DFT results

At the optPBE-vdW level, Y<sub>2</sub>Fe<sub>3</sub>Al (R-3m) shows a DOS near E<sub>F</sub> (about ±0.4 eV) of 0.934 states/eV per atom and a highest spin moment of any atom of 1.768 Bohr magnetons.
According to DFT (PBEsol), Y<sub>3</sub>CuSe<sub>6</sub> (P-1) (under uniaxial strain of +1% in the [001] direction) has a calculated band gap E<sub>g</sub> of 0.00 eV.